When the (210) surface of Ba2Sb7I (P213) is calculated with r2SCAN, the E_surf is 0.2 J/m².
We ran r2SCAN on the (111) surface of Ta10C9 (C2/m) and found that its E_surf is 3.1 J/m².
We ran r2SCAN on the (102) surface of TiCdAl2As4 (I-4) and found that its E_surf is 0.8 J/m².
When a (10-14) slab of Hf4O15Pb5Zr (R3c, #161) is calculated with r2SCAN, the E_surf is 1.2 J/m².
When the (211) surface of A15 Mo3Pt (Pm-3n) is calculated with r2SCAN, the E_surf is 2.8 J/m².
When a (-111) slab of AsN47W24 (P1, #1) is calculated with r2SCAN (remark: may be polar), the E_surf is 1.5 J/m².
We ran r²SCAN+rVV10 on a (110) slab of Ba2F5Tl (Cm, #8) and found that its E_surf is 0.5 J/m².
We ran r²SCAN+rVV10 on a (102) slab of BeHgTe8Zn6 (P-42m, #111) and found that its E_surf is 0.4 J/m².
We ran r2SCAN on a (310) slab of Ge2NbZr2 (P4/mbm, #127) and found that its E_surf is 2.1 J/m².
When a (1-10) slab of Cu2Se3Si (P1, #1) is calculated with r2SCAN (remark: may be polar), the E_surf is 0.4 J/m².
We ran r2SCAN on a (210) slab of antiperovskite CFe3Zn and found that its E_surf is 1.9 J/m².
When the (010) surface of CdS2 (P21/c) is calculated with r²SCAN+rVV10, the E_surf is 0.5 J/m².